the gas-phase dissociation Mo(acac)2 → Mo(acac) + acac, acac: acetylacetonato by ωB97M-V//ωB97X-D3(BJ) (remark: not checked against measurements; a ground state's spin is unsure) -> bond dissociation energy at 0 K 5.49 eV
Mo on Ru's site in amorphous Ru80P20, mean over sites by RPBE on r2SCAN geometries (remark: not checked against measurements; a learned potential made the glass; sites were chosen for an easy hop of the host's atom) -> binding energy to a neighbouring Ru vacancy (positive if they attract) 0.05 eV, barrier to hop into a neighbouring Ru vacancy 0.61 eV
pre-reactive complex for gas-phase ligand exchange between NbBr5 and Al(CH3)3 to form Nb(CH3)Br4 and Al(CH3)2Br, multiplicity = 1 by ωB97X-D3(BJ) -> Nb-Br distance (bond that the reaction breaks) 2.52 Å, Nb-Br Mayer bond order (bond that the reaction breaks) 0.94, Al-C distance (bond that the reaction breaks) 1.97 Å, Al-C Mayer bond order (bond that the reaction breaks) 1.06, Nb-C distance (bond that the reaction forms) 4.21 Å, Nb-C Mayer bond order (bond that the reaction forms) 0.00
free-standing 1H-MoS2 monolayer with one top-face S monovacancy and a single He atom on the sheet by rev-vdW-DF2 on r2SCAN+rVV10 geometries (remark: r2SCAN+rVV10 missed its lab check on the few such cases measured; partly strain, at r2SCAN+rVV10's lattice constant) -> energy relative to the free gas (at the transition state for passing through) 5.10 eV, barrier to pass through the sheet from its physisorption well on the upper side 5.13 eV
Al at the coincidence interface of Ru(0001) with N-terminated TiN(111), one solute atom per 1.01 nm², matched at 16:13 surface cells, rotated by 13.9°, TiN strained by 0.3% and 0.3% by PBEsol (remark: the same calculation in r2SCAN missed its lab check; an idealized interface, with no sites tried inside the TiN) -> Rice-Wang change in the work of separation per solute atom (negative if embrittling) (solute on the Ru fracture surface) -0.09 eV
bare Ru(0001), reaction Hf(NMe2)4 → Hf(NMe2)3* + NMe2* (Hf(NMe2)4 = tetrakis(dimethylamido)hafnium) at a full inhibitor layer of pivalic acid (bound by tBuCOOH → C5H9O2* + ½ H2; 3.8 per nm²), 1.57 nm² cell, gas at 10 Pa by transition-state theory on rev-vdW-DF2//r2SCAN+rVV10 (remark: not checked against measurements; from a constrained structure, not a true saddle; the final products' energy is unknown; with estimated vibrations) -> log10 of the net rate per site in s⁻¹, ignoring competing reactions (150 °C) -66.0, log10 of the net rate per site in s⁻¹, ignoring competing reactions (250 °C) -54.7, log10 of the net rate per site in s⁻¹, ignoring competing reactions (350 °C) -47.0
reaction Ru(acac)(CO)* → Ru(acac)* + CO* on Al-terminated RuAl(100), acac: acetylacetonate by rev-vdW-DF2 (remark: this method missed its lab check; the saddle has no imaginary mode on a rigid slab; the barrier may be too low, as DFT didn't follow the whole path) -> activation barrier from the adsorbed reactant 2.30 eV
bulk SnO2 (P42/mnm) in which Sb substitutes for 4.17 mol% of the Sn (dopant density 1.1×10²¹ cm⁻³), neutral dopants in a periodic supercell, undoped r2SCAN lattice parameters, without SOC by LAK on r2SCAN geometries (remark: not checked against measurements) -> number of free electrons per dopant 1
Pt5MgP [P4/mmm], crystal structure from r2SCAN by r2SCAN + Boltzmann transport with a constant mean free path (remark: this method missed its lab check) -> apparent carrier density from the size of the mean Hall coefficient at 295 K 1.46 ×10²² cm⁻³, Hall mobility at 295 K per nm of mean free path 2.82 cm²/(V s)
electron-induced ion-pair dissociation of gaseous Mo(C2H4)(CO)2 into CO⁺ and Mo(C2H4)(CO)⁻ by ωB97M-V//ωB97X-D3(BJ) (remark: not checked against measurements; a ground state's spin is unsure) -> thermochemical threshold energy at 0 K 15.45 eV
Σ7 (111) twist grain boundary in fcc Cu by RPBE (remark: the same calculation in r2SCAN missed its lab check) -> grain boundary energy 0.334 J/m²
SiH3(NiPr2)/Si(100)-p(2×2), clean surface with buckled dimers, molecular adsorption, coverage 0.85 nm⁻² by HSE06-D3//r2SCAN+rVV10 (remark: the same calculation in r2SCAN+rVV10 missed its lab check; at best metastable, as a reacted form is lower in r2SCAN+rVV10) -> adsorption energy (negative if bound) -1.30 eV
Ge (Fd-3m) with P on 1.56% of the Ge sites (6.8×10²⁰ cm⁻³), periodic array of neutral dopants, at the undoped r2SCAN lattice, no spin-orbit coupling, conduction band edge taken at L by HSE06 on r2SCAN geometries (remark: not checked against measurements) -> shift of the valence band edge on doping (aligned at the host's cores) -0.070 eV, spectral weight kept by the valence band edge 99 %, share of the valence band edge on P 1.2 %, shift of the conduction band edge on doping (aligned at the host's cores) -0.115 eV, spectral weight kept by the conduction band edge 96 %, share of the conduction band edge on P 2.2 %
melt-quenched amorphous InGaZnO4 (quench rate 270 K/ps), O atom (bonded to 1 In, 1 Ga and 2 Zn; 3.89 Å from the defect) at interstitial H (charge +1; as a hydroxyl; nearest metals Zn at 2.3 Å, In at 2.5 Å, Zn at 2.8 Å, In at 2.9 Å and Zn at 3.1 Å) by HSE06 on r2SCAN geometries (remark: such values missed their lab check; a learned potential made the glass; the sign means little, as η is near 1) -> quadrupole coupling C_Q of ¹⁷O -2.32 MHz
P42/nmc tetragonal Hf0.5Zr0.5O2, Sr on 3.12% of cation sites, compensating O vacancies on 1.56% of O sites, epitaxial constraint: polar phase (111), biaxial strain 0%, orientation of lowest energy for this phase, 1 SQS, Zr16Hf15SrO63 by LDA (remark: the same calculation in r2SCAN+rVV10 missed its lab check) -> mean static permittivity (at fixed strain) 42.5, static permittivity normal to the film (at fixed strain, with its fourfold axis at about 55° to the film's normal) 44.1, lowest principal static permittivity (at fixed strain) 21.7, middle principal static permittivity (at fixed strain) 50.2, highest principal static permittivity (at fixed strain) 55.5
aqueous-phase [In(C6H5O2)(H2O)5]2+, octahedral, singlet, ligand bound by 1 phenolic O, protonated at phenolic O; ligand, in any protonation state: catecholate by ωB97M-V/SMD//B3LYP-D4 with no outer waters -> Wiberg bond order from In to the ligand's phenolic O 0.50, lowest Wiberg bond order from In to water 0.30, highest Wiberg bond order from In to water 0.31